DFT results

We ran GGA-PBEsol on anatase-type tin dioxide (-4.5% biaxial strain parallel to (100)) and found that its strain energy Es is 61.26 meV per atom and its mean in-plane stress (negative in compression) is -16.81 GPa.
When CsCl-type cesium iodide (under biaxial strain of -3.6% in the (110) plane, other dimensions fixed) is calculated with GGA-PBEsol, the strain energy Es is 13.95 meV per atom and the mean in-plane stress (negative in compression) is -1.466 GPa.